First-principles data

Within r2SCAN, AuIn2 (Fm-3m) (-1% biaxial strain in the (001) plane) is found to have a resistivity from phonons at 300 K (in the basal plane) of 7.637 μΩ cm, a resistivity from phonons at 300 K (along c) of 7.271 μΩ cm, an electron-phonon coupling constant λ of 0.397 and an electrons' mean free path at 300 K of 15.76 nm. In experiments on unstrained AuIn2 (Fm-3m), the resistivity is 6.3 μΩ cm (273 K).